First-principles data

According to DFT-HSE06, interstitial O atom in the vicinity of the a-HfO$_2$/a-InGaZn$_4$O$_7$ interface (d = 2.4 Å from interface 1 into a-HfO$_2$, first shell: 3 Hf / 1 O (charge +2), 4 Hf (charge -2)) (remark: one site in one model; the defect moves or rebonds away from this site) has a net spin moment (charge state -1) of 1 μB, a length of the O atom's shortest bond, to Hf (charge state -1) of 2.125 Å, an intrinsic atomic orbital (IAO) charge of the O atom (charge state -1) of -0.81 e and a largest Hirshfeld spin of one atom, on O (charge state -1) of 0.46 μB.
According to DFT-HSE06, interstitial O near the interface of ZrO2/SiO2 on Si(001) (1.5 Å into the amorphous SiO2 from interface 3, the second interface of SiO2 with ZrO2, bonded to 1 O + 1 Si at charge 0, bonded to 2 Si at charge -2) (remark: one site in one model) has a net spin moment (charge state -1) of 1 μB, a length of the O atom's shortest bond, to Si (charge state -1) of 1.620 Å, an intrinsic atomic orbital (IAO) charge of the O atom (charge state -1) of -0.71 e and a largest Hirshfeld spin of one atom, on O (charge state -1) of 0.51 μB.
At the DFT-HSE06 level, Mg on Ga's site with added H near the interface of pseudomorphic Al0.25Ga0.75N on GaN(0001) (Al$_{0.25}$Ga$_{0.75}$N/GaN interface 1, gallium-polar (0001) orientation of the GaN, 3.7 Å into the GaN) (remark: one site in one model) shows a net spin moment (charge state 0) of 0.00 μB.
At the DFT-HSE06 level, Si on C's site near the interface of nitrided SiO2 on the polar faces of 4H-SiC (5.8 Å into the 4H-SiC from interface 2, the C face, (000-1), of 4H-SiC against nitrided SiO2, at a site bonded to 4 Si) (remark: one site in one model) shows a net spin moment (charge state 0) of 0.00 μB, a length of the Si atom's shortest bond, to Si (charge state 0) of 2.144 Å and an intrinsic atomic orbital (IAO) charge of the Si atom (charge state 0) of -0.25 e.